DFT results

r2SCAN+U gives BiCrSbO6 in P42nm a field gradient Vzz (Bi) of 14.6 ×10²¹ V/m², a field gradient's asymmetry (Bi) of 0.22, a quadrupole coupling size (Bi) of 149 MHz, a highest NQR line (Bi) of 24.7 MHz, a field gradient Vzz (Cr) of 1.01 ×10²¹ V/m² and a field gradient's asymmetry (Cr) of 0.93. r2SCAN+rVV10 predicts that monoclinic Bi₂YCs₃S₆ in C2/m has a field gradient Vzz (Y) of 2.67 ×10²¹ V/m², a field gradient's asymmetry (Y) of 0.07, a field gradient Vzz (Bi) of -0.80 ×10²¹ V/m², a field gradient's asymmetry (Bi) of 0.13, a quadrupole coupling size (Bi) of 8.20 MHz and a highest NQR line (Bi) of 1.36 MHz.